Task: estimate the HSE result for SiH2S in Pmmn.
Answer: calculated band-gap energy 4.34 eV